[HSE06] sinoite (Si2N2O), hydrogen-nitrogen pair (H_{i}–N_{O}), charge +1, spin 1/2, about Cs symmetry, nucleus: Si with 1 O at 1.62 Å and 3 N at 1.72 to 1.73 Å, 3.84 Å from the atom with the most spin, mean of 2 alike: net spin within the atom's Voronoi cell = 0.000 electrons